Computed values

Task: estimate the GW (G0W0@PBE) result for alpha-quartz BeF2.
Answer: computed VBM–CBM gap 12.95 eV

Q: What does LDA give for TaWSe3Te (P3m1)?
A: The N(E) within ~0.2 eV of E_F is 0.599 states/eV per atom.

Q: What does PBE+U give for rhombohedral Ca7MnIr2O12 (R32, No. 155)?
A: The a-axis lattice constant is 9.361 angstrom and the c is 11.17 angstrom.

Q: What does PBE give for Ni2Ge (P63/mmc) (at 15 GPa)?
A: The a-axis lattice constant is 3.944 angstrom, the c is 4.948 angstrom, the ρ is 9.466 g/cm³, the mean nearest-neighbour distance is 2.343 angstrom, the minimum distance from Ge to its nearest neighbors is 2.277 angstrom and the maximum first-shell bond length around germanium is 2.592 angstrom.
Measurements on Ni2Ge (NiAs type, P63/mmc) at ambient pressure find a = 3.95, c = 5.04 Å (composition may deviate from nominal).

Task: estimate the PET-MAD-S 1.6 (machine-learned potential) result for hexagonal SrSn2 (P6/mmm, No. 191) (lattice fixed to that of SrGa2).
Answer: C11 172.6 GPa, C12 225.7 GPa, C13 53.10 GPa, C33 97.21 GPa and C44 33.68 GPa

Task: estimate the MACE-MPA-0 (machine-learned potential) result for tetragonal ZrGeN2 (P4/mmm, No. 123).
Answer: C44 17.02 GPa and Voigt-Reuss-Hill Poisson ratio ν_VRH 0.354

Task: estimate the PBE result for rhombohedral BaTiO3 (R3m) (at 5 GPa).
Answer: ΔV/V_0 -4.459 %

Task: estimate the GFN1-xTB (tight binding) result for Sn3GeSi (R3m) (-2% biaxial strain in the (0001) plane).
Answer: cell volume per atom 28.6 Å³/atom

Task: estimate the PET-OMat-S+D3(BJ) (machine-learned potential) result for TiSnS3Se (P3m1) (-4.5% biaxial strain in the (0001) plane).
Answer: strain energy per atom 43.12 meV per atom and avg. in-plane stress (+ = tension) -7.614 GPa

Task: estimate the PBEsol result for orthorhombic ordered PbZr0.5Ti0.5O3 (Pmm2, No. 25).
Answer: a-axis lattice constant 4.007 angstrom, cell length b 7.932 angstrom, c 4.274 angstrom, ρ 7.938 g/cm³ and mean nearest-neighbour distance 2.032 angstrom

Task: estimate the PBE result for tetragonal Ta3Co5B2 (P4/mbm, No. 127).
Answer: formation energy -0.39 eV per atom

Q: What does PBE give for tetragonal Al5Sb4Bi (I-4m2, No. 119)?
A: The direction-averaged hole mass m_h (harmonic mean) is 0.128 m_e.

Task: estimate the PBE result for high quartz (SiO2) (under 2.5 GPa pressure) (remark: doubtful).
Answer: direction-averaged hole mass m_h (harmonic mean) 2.754 m_e

Q: What does PBE+D3(BJ) give for trigonal ordered PtSSe0.75Te0.25 (P3m1, No. 156)?
A: The N(E) within ~0.4 eV of E_F is 0.545 states/eV per atom.

Task: estimate the PBE result for CaCdZn (Ima2) (-1.5% biaxial strain in the (001) plane).
Answer: cell volume per atom 23.7 Å³/atom

Q: What does PBEsol give for HfO2 (P42/nmc) (-1.2% biaxial strain in the (100) plane)?
A: The strain energy per atom is 3.445 meV per atom and the avg. in-plane stress (+ = tension) is -4.093 GPa.